Computed values

PBE run on SnGe2Te3 (space group Cm), antimony incorporated on the tin sublattice (Sb_Sn), sublattice concentration 1/4 finished: computed largest gap near EF = 0.358 eV, computed energy of the lowest unoccupied state relative to the highest occupied state = 0.000 eV